DFT results

Formula  System  Method  Remark  Thermodynamic threshold energy at 0 K [eV]
gas-phase dissociative electron attachment e⁻ + Rh(acac)(C4H6) → Rh(C4H6)⁻ + acac  acac: acetylacetonato, ligand: butadiene  ωB97M-V//ωB97X-D3(BJ)  not checked against measurements; a ground state's spin is unsure  3.84
the gas-phase dissociative electron attachment e⁻ + GeOBr2 → GeOBr⁻ + Br  -  CCSD(T)//ωB97X-D3(BJ)  not checked against measurements  -0.85
the gas-phase dissociative electron attachment e⁻ + IrBr(CO)2 → Ir(CO)2 + Br⁻  -  CCSD(T)//ωB97X-D3(BJ)  not checked against measurements  0.15
dissociative ionization of gaseous Co(CO)₂(NO)(PH₃) by electron impact to give Co(CO)₂(NO) + PH₃⁺ + 2 e⁻  -  PBE0-D3(BJ)//ωB97X-D3(BJ)  not checked against measurements  10.96
gas-phase dissociative electron attachment e⁻ + ZrCp(OH)2 → Zr(OH)2⁻ + Cp  -  B2GP-PLYP-D3(BJ)//ωB97X-D3(BJ)  not checked against measurements  4.16
the gas-phase dissociative electron attachment e⁻ + Ti(iPr)Cl3 → TiCl3 + iPr⁻  -  r2SCAN-D4//ωB97X-D3(BJ)  not checked against measurements  2.47
SnCl(C₂H₄)⁻ + Cl dissociation channel of electron attachment to an isolated SnCl₂(C₂H₄) molecule  -  r2SCAN-D4//ωB97X-D3(BJ)  not checked against measurements  2.03
gas-phase dissociative electron attachment e⁻ + 2-C4F6 → CF3CC⁻ + CF3  parent molecule: hexafluoro-2-butyne  CCSD(T)//ωB97X-D3(BJ)  not checked against measurements  1.33
gas-phase ion-pair formation e⁻ + Zn(OEt) → Zn⁺ + OEt⁻ + e⁻  -  B2GP-PLYP-D3(BJ)//ωB97X-D3(BJ)  not checked against measurements  8.89
gas-phase dissociative electron attachment e⁻ + Ti(MeCp)Br3 → TiBr3⁻ + MeCp  -  B2GP-PLYP-D3(BJ)//ωB97X-D3(BJ)  not checked against measurements  1.52
the gas-phase dissociative ionization e⁻ + FeOBr → FeBr⁺ + O + 2 e⁻  -  CCSD(T)//ωB97X-D3(BJ)  not checked against measurements; some of this molecule's thresholds have a large triples correction  12.73
the gas-phase dissociative ionization e⁻ + ReCl3 → ReCl2 + Cl⁺ + 2 e⁻  -  r2SCAN-D4//ωB97X-D3(BJ)  not checked against measurements  16.52
gas-phase ion-pair formation e⁻ + SiEtF2 → SiEtF⁺ + F⁻ + e⁻  -  PBE0-D3(BJ)//ωB97X-D3(BJ)  not checked against measurements  10.36
loss of F⁻ from GaF₂Br on gas-phase electron attachment to leave neutral GaFBr  -  ωB97M-V//ωB97X-D3(BJ)  not checked against measurements  1.74
the gas-phase dissociative electron attachment e⁻ + CHF=CH → CHFC + H⁻  parent molecule: 2-fluorovinyl radical  B2GP-PLYP-D3(BJ)//ωB97X-D3(BJ)  not checked against measurements  3.57
gas-phase reaction e + SiF₃(OSiH₃) → SiH₃O⁺ + SiF₃⁻ + e (ion-pair formation, rearranged cation)  -  ωB97M-V//ωB97X-D3(BJ)  not checked against measurements  9.78
reaction COS(g) + e⁻ → CS⁺(g) + O(g) + 2e⁻  -  r2SCAN-D4//ωB97X-D3(BJ)  not checked against measurements  18.50
the gas-phase dissociative ionization e⁻ + MoOCl4 → MoOCl3 + Cl⁺ + 2 e⁻  -  PBE0-D3(BJ)//ωB97X-D3(BJ)  not checked against measurements  15.02
gas-phase ion-pair formation e⁻ + TiCl(NMe2)2 → TiCl(NMe2)⁺ + NMe2⁻ + e⁻  -  B2GP-PLYP-D3(BJ)//ωB97X-D3(BJ)  not checked against measurements  9.77
reaction NbOF₃(g) + e⁻ → NbF₃⁺(g) + O(g) + 2e⁻  -  PBE0-D3(BJ)//ωB97X-D3(BJ)  not checked against measurements  15.89
reaction TiCl₃I(g) + e⁻ → TiCl₃⁺(g) + I(g) + 2e⁻  -  r2SCAN-D4//ωB97X-D3(BJ)  not checked against measurements  11.36
the gas-phase dissociative electron attachment e⁻ + GeMe3(O2CH) → GeMe2(O2CH)⁻ (rearranged) + CH3  -  PBE0-D3(BJ)//ωB97X-D3(BJ)  not checked against measurements  1.38
the gas-phase dissociative ionization e⁻ + C2F5CH2OH → CF3CF2CHOH⁺ + H + 2 e⁻  parent molecule: 2,2,3,3,3-pentafluoro-1-propanol  r2SCAN-D4//ωB97X-D3(BJ)  -  12.07
the gas-phase dissociative ionization e⁻ + SiMe3I → SiMe2I⁺ + CH3 + 2 e⁻  -  B2GP-PLYP-D3(BJ)//ωB97X-D3(BJ)  not checked against measurements  10.36
dissociative ionization of gaseous InH₃(C₂H₄) by electron impact to give InH₃ + C₂H₄⁺ + 2 e⁻  -  r2SCAN-D4//ωB97X-D3(BJ)  not checked against measurements  10.54
the gas-phase dissociative ionization e⁻ + Si(SiH3)F3 → SiF3 + SiH3⁺ + 2 e⁻  -  B2GP-PLYP-D3(BJ)//ωB97X-D3(BJ)  not checked against measurements  11.51
gas-phase dissociative ionization e⁻ + SnMe3Ph → SnMe3 + Ph⁺ + 2 e⁻  -  PBE0-D3(BJ)//ωB97X-D3(BJ)  not checked against measurements  11.55
gas-phase dissociative electron attachment e⁻ + GeMe3(NC4H8) → GeMe3⁻ + NC4H8  ligand: pyrrolidino  ωB97M-V//ωB97X-D3(BJ)  not checked against measurements  2.00
gas-phase dissociative electron attachment e⁻ + HfCpCl → HfCl + Cp⁻  -  B2GP-PLYP-D3(BJ)//ωB97X-D3(BJ)  not checked against measurements; a ground state's spin is unsure; spin-contaminated  2.92
SnF⁻ + H dissociation channel of electron attachment to an isolated SnHF molecule  -  r2SCAN-D4//ωB97X-D3(BJ)  not checked against measurements  1.27
loss of Cl⁻ from AlCl₃ on gas-phase electron attachment to leave neutral AlCl₂  -  PBE0-D3(BJ)//ωB97X-D3(BJ)  not checked against measurements  1.29
loss of O⁻ from YO(OH) on gas-phase electron attachment to leave neutral Y(OH)  -  B2GP-PLYP-D3(BJ)//ωB97X-D3(BJ)  not checked against measurements  4.71